Computed values

Formula  Symmetry  Method  K$_0$ [GPa]
LaTh2  P-3m1  r2SCAN+rVV10  42
AlC$_4$Cr$_5$  P6$_3$/mmc  DFT (r2SCAN)  174
La5Fe2Ga  I4/mcm  DFT (r2SCAN)  41
NaTcO(AsO4)  Pnma  DFT (r2SCAN)  118
GdO$_3$Sb  P2$_1$/m  DFT (r2SCAN)  47
Bi$_3$Li$_8$SbTl$_4$  P$\bar{3}$m1  r2SCAN+rVV10  32
AlFeGaO$_6$Rh  R3  r2SCAN+U  230
BC$_2$NiTh$_4$  Amm2  DFT (r2SCAN)  107
CuLi$_3$Mn$_4$P$_4$  Pccm  DFT (r2SCAN)  63
Tm2OsTe  P63/mmc  DFT-PBEsol  86
A-site-ordered perovskite Cu$_3$Fe$_4$O$_{12}$Sm  -  r2SCAN+U  210
HfZn3  Imma  DFT (r2SCAN)  113